Calculated properties

vdW-DF2 run on HBr adsorbed on bare Pd(111), coverage 0.95 per nm², reacted: split into Br (on Pd) and H (on Pd), 1 Br-H bond opened finished: min. d(Br–Pd), adsorbate Br to surface Pd = 2.67 angstrom